crystal & symmetry & theory & result \\
\hline
InGaAl2Cl8 & P-3m1 & r2SCAN+rVV10 & volume 33.5 Å3/atom \\
Mg$_2$ScTaO$_6$ & R3, #146 & r2SCAN & elastic modulus c$_{15}$ -6.8 GPa \\
anti-Ruddlesden–Popper Ba$_4$As$_2$O & I4/mmm, #139 & r2SCAN+rVV10 shifted to the HSE06 gap & refractive index for 589 nm light polarised normal to the c axis 3.14; refractive index along the c axis at 589 nm 3.28 \\
WMnCo$_2$ & P4/mmm, #123 & r2SCAN & absorptive part ε$_2$ of the interband dielectric function averaged from 800 to 2500 nm 21 \\
Y$_6$Ga$_2$O & P2$_1$/c, #14 & r2SCAN & logarithmic volume derivative of the magnetic moment 0.10; incompressibility K 63.6 GPa \\
ScZr4TiSi4 & P4/m & r2SCAN & average Bader volume per Sc atom 12.1 Å³; average Bader volume per Zr atom 16.5 Å³; average Bader volume per Ti atom 13.8 Å³; average Bader volume per Si atom 22.7 Å³ \\
CaLa$_2$Rh & R$\bar{3}$m, #166 & r2SCAN & magnetization M 0.11 μB per atom \\
RhSb2 & Pnnm & r2SCAN & DOS at E$_F$ with SOC 0.23 per eV per atom \\
WMoRh$_4$ & C2/m, #12 & r2SCAN & absorption cross section per particle volume (C$_{abs}$/V) for a small sphere immersed in water, 400 to 700 nm 6.6 μm²/μm³; absorption cross section per particle volume (C$_{abs}$/V) for a small sphere immersed in water, 700 to 1350 nm 2.6 μm²/μm³ \\
Ag$_3$AlTe$_4$ & I$\bar{4}$2m, #121 & r2SCAN+rVV10 & volume 30.4 Å3/atom \\
AgRh$_2$Te$_4$ & Fd$\bar{3}$m, #227 & HSE06 & calculated band gap including spin-orbit coupling 0.00 eV \\
LiBaErS$_3$ & Cmcm, #63 & r2SCAN & nearest-neighbour Li–S distance 2.37 Å; nearest-neighbour Er–S distance 2.70 Å; nearest-neighbour Ba–S distance 3.16 Å \\
Ba$_2$Mg$_3$ZnGe$_4$ & P$\bar{4}$m2, #115 & r2SCAN & Ba 5p orbital occupancy per atom 6.0; mean energy of the filled barium 5p states measured from the Fermi level -13.57 eV; Zn 3d orbital occupancy per atom 10; mean energy of the filled zinc 3d states measured from the Fermi level -7.12 eV; Ge 4s orbital occupancy per atom 1.7; mean energy of the filled germanium 4s states measured from the Fermi level -8.10 eV \\
Mn & C2/m, #12 & r2SCAN & magnetization M 0.00 μB per atom \\
CuPt4S8 & R-3m & r2SCAN & partial DOS of Cu 3d states at E$_F$ per eV and Cu atom 0.12; partial DOS of Pt 5d states at E$_F$ per eV and Pt atom 0.20; partial DOS of S 3p states at E$_F$ per eV and S atom 0.13 \\
Li$_3$Pd$_4$Sb & I4/mmm, #139 & r2SCAN & absorptive part ε$_2$ of the interband dielectric function averaged from 800 to 2500 nm 28 \\